Simulation summary

Crystal, Space group, System, lab value, Method, Remark, Result
KTlTe5, Cm, "Hg substituting for Tl, 1 in 4", -, r2SCAN, -, "a 10.94 angstrom; unit-cell parameter b 9.115 angstrom; lattice constant c 5.613 angstrom; ⟨dNN⟩ (dopant site, 9-fold coordination) 3.570 angstrom; relative change in volume per atom -1.534 %"
Pd4Ni2Ge2Si (010) surface, "Amm2, orthorhombic", 21.7 Å slab, -, PET-OMat-S (machine-learned potential), -, surface formation energy 1.41 J m⁻²
PdCo2Ge2, P4/mbm, "(100) surface, 13.6 Å film", -, LDA, -, workfunction 4.86 eV
Sc2IrInO8, Cmmm, -, -, r2SCAN, -, a 6.635 angstrom; unit-cell parameter b 6.752 angstrom; lattice constant c 6.464 angstrom
GaAl4P4As, Cm, "(010) surface, 7.8 Å film", -, r²SCAN+D4, doubtful: it includes the strain energy of another functional's geometry, surface formation energy 1.08 J m⁻²
Sc6SnSe5, "C2/m, monoclinic", "Al on the Sc site (AlSc) (site 1 of 2), substitution level 1/24", -, r²SCAN+rVV10, -, DOS within ~0.4 eV of EF 0.499 states/eV per atom
LiGaO2, I-42d, -, "LiGaO2 (orthorhombic, Pna21): band gap 5.6 eV", LDA, -, computed max. energy gap near EF 3.379 eV; computed energy of the lowest unoccupied state relative to the highest occupied state 3.379 eV
Ba2CaMoO6 (010) surface, "C2/m, monoclinic", 11.7 Å slab, -, HSE06, -, IP 5.92 eV
TiNbMo, P3m1, "(11-20) surface, 4.5 Å film", -, PET-OMAD-S (machine-learned potential), -, surface formation energy 2.27 J m⁻²
disilicon carbide (100) surface, "I-4m2, tetragonal", 6.5 Å slab, -, MS0, -, DOS within ~0.2 eV of EF 0.127 states/eV per atom
Cd3Hg2S4Te, Imm2, "(100) surface, 8.5 Å film", -, HSE06, -, computed smallest valence-to-conduction band gap at the same k-point 1.556 eV
FeCoNi4, "Pmm2, orthorhombic", -, -, PBEsol, -, bulk modulus B 225 GPa
Ti5V7, P-3m1, "(10-10) surface, 12.9 Å film", -, HSE12s, -, DOS within ~0.2 eV of EF 1.143 states/eV per atom
UNi2P2 (100) surface, "I4/mmm, tetragonal", 7.4 Å slab, -, HSE06, -, computed band-gap energy 0.00 eV
blue gold (AuIn2), -, "(311) facet, 11.8 Å slab", -, HSE06, doubtful: it includes the strain energy of another functional's geometry, surface formation energy 0.80 J m⁻²
YHOSe (100) surface, "P21/m, monoclinic", 10.3 Å slab, -, LDA, doubtful: it includes the strain energy of another functional's geometry, surface formation energy 0.67 J m⁻²
V3TeSe, "Cmcm, orthorhombic", -, -, PET-OMat-S (machine-learned potential), doubtful: it includes the strain energy of another functional's geometry, formation energy referenced to the I4/mmm phases of V3Te2 and V3Se2 -7.825 meV per atom
hexagonal Ti3Sn, -, "Cd on the Sn site (CdSn), substitution level 1/6", -, r²SCAN+SOC, -, substitution energy 1.30 eV
dicalcium silicate (001) surface, "C2/c, monoclinic", 5.9 Å slab, -, HISS, doubtful: it includes the strain energy of another functional's geometry, surface formation energy 0.73 J m⁻²
Ru5Co (10-10) surface, "R32, rhombohedral", 6.6 Å slab, -, r2SCAN, -, workfunction 4.42 eV
K4InBrCl4, Cm, -, -, PBEsol, -, hole effective mass (harmonic mean over directions) 0.894 mₑ; formation energy referenced to the I4/m phases of K4InBr5 and K4InCl5 3.745 meV per atom
Cr2NiB2, "P4/mbm, tetragonal", -, -, HSE06, -, DOS within ~0.4 eV of EF 0.472 states/eV per atom
Ta4W5, "P-3m1, trigonal", -, -, r²SCAN+SOC, -, DOS within ~0.2 eV of EF 0.644 states/eV per atom
AgCu2 (101) surface, "I4/mmm, tetragonal", 10.6 Å slab, -, r²SCAN+SOC, -, workfunction 4.39 eV
Sc6As5Te, "C2/m, monoclinic", "Ga on the Sc site (GaSc) (site 2 of 2), substitution level 1/18", -, r2SCAN, -, DOS within ~0.4 eV of EF 0.230 states/eV per atom
Ba2Bi2S5, C2/m, "(100) surface, 11.8 Å film", -, PBEsol, -, IP 3.92 eV
K2TlBr3, Immm, "(010) surface, 16.3 Å film", -, HSE06, -, computed smallest valence-to-conduction band gap at the same k-point 4.626 eV
Sb6SeTe8, "C2/m, monoclinic", "2D sheet, 1 monolayer", -, TASK, -, electron affinity 3.73 eV
Cu6Zn6In, "C2/m, monoclinic", "neutral vacant Zn site (VZn) (site 1 of 3), 26-atom simulation cell, with respect to the elemental phases", -, MACE-MPA-0 (machine-learned potential), -, energy of formation 0.56 eV
Ti2RhNiSb2, "R3m, rhombohedral", -, -, r2SCAN, doubtful: it includes the strain energy of another functional's geometry, formation energy from the elements -0.72 eV atom⁻¹
Sc2Zn, "I4/mmm, tetragonal", -, -, r2SCAN, -, formation energy from the elements -0.25 eV atom⁻¹
Fe8N, -, "(101) thin film, ~8 Å thick", -, optPBE-vdW, -, magnetization M 2.06 μ_B/atom